DFT results

methylated amorphous SiO2 (a model of SiOCH), with 2.8 Si-CH3 and 1.4 OH per nm², reaction O-H* + Ru(tmm)(CO)3 → O-Ru(CO)3(tmm·H)* (Ru(tmm)(CO)3 = tricarbonyl(trimethylenemethane)ruthenium), 1.45 nm² cell, gas at 10 Pa by transition-state theory on ωB97M-V//r2SCAN+rVV10 (remark: r2SCAN+rVV10 missed its lab check on sticking probabilities; one patch of a glass that a learned potential made; the saddle may be that of another motion; the slab may have a lower form) => Arrhenius Ea of the reaction from the adsorbed state at 250 °C 1.25 eV, common logarithm of the forward reaction rate coefficient (per second, from the adsorbed state) at 250 °C 1.0, log10 of the backward rate constant (s⁻¹) at 250 °C -1.0, log10(r_fwd / s⁻¹) per site at 250 °C, reverse reaction neglected -7.3
β-Si3N4(0001) with 6.0 × 10¹⁴ cm⁻² OH and 6.0 × 10¹⁴ cm⁻² NH, reaction O-H* + MoO2Cl2 → O-MoO2Cl* + HCl at a full inhibitor layer of (dimethylamino)trimethylsilane (bound by SiMe3(NMe2) + H* → SiC3H9* + C2H7N; 2.0 per nm²), less one molecule per cell,, lateral cell area 1.50 nm², under 10 Pa of gas by transition-state theory on rev-vdW-DF2//r2SCAN+rVV10 (remark: not checked against measurements; the slab has a lower form; with estimated vibrations) => Arrhenius Ea of the reaction from the adsorbed state at 400 °C 0.68 eV, common logarithm of the forward reaction rate coefficient (per second, from the adsorbed state) at 400 °C 8.1, log10 of the backward rate constant (s⁻¹) at 400 °C 10.5, lg of the reactive collision probability at the surface at 400 °C -4.9